DFT results

Cd3ZnSe3Te [Cm, No. 8] (P = 1.5 GPa) was studied in PET-OMAD-S (machine-learned potential), where its minimum optical phonon frequency ω_min at the Γ point (imaginary modes negative) equals 24.53 cm-1. LiZrRuP [F-43m, No. 216] was studied in PBEsol, where its minimum optical phonon frequency ω_min at the Γ point (imaginary modes negative) equals 215.4 cm-1, its lattice thermal conductivity (κ_xx + κ_yy + κ_zz)/3 at 300 K equals 8.494 W/m-K and its average lattice thermal conductivity of the isotopically pure crystal at 300 K equals 8.706 W/m-K. Mn2AlSi [Immm] was studied in r2SCAN, where its DOS within ~0.4 eV of E_F equals 0.423 states/eV per atom, its spin polarization ratio near the Fermi energy equals -32.78 % and its largest on-site spin moment equals 2.529 Bohr magnetons. Within LDA, SrHOI [P63mc] is found to have a total (electronic + ionic) dielectric constant of 7.3. BaAgCu [P-6m2, No. 187] was studied in LDA, where its mean atomic volume equals 24.7 A^3/atom. Within LDA, LiScAuGa [F-43m, No. 216] (using the LiScAuAl cell parameters) is found to have a calculated energy gap of 0.52 eV. Within PBEsol, HfW2C2 [Immm, No. 71] is found to have a minimum optical phonon frequency ω_min at the Γ point (imaginary modes negative) of 135.8 cm-1. Within PBEsol, BaCa2FeO5 [Immm] (remark: doubtful) is found to have a Voigt–Reuss–Hill shear modulus of 69.72 GPa, an E_Hill of 177.0 GPa, a maximum zone-centre vibrational frequency of the computational cell of 588.2 cm-1, a ν_H of 0.269, a speed of sound (longitudinal, polycrystalline) of 6.597 km/s and a polycrystalline shear wave velocity of 3.708 km/s.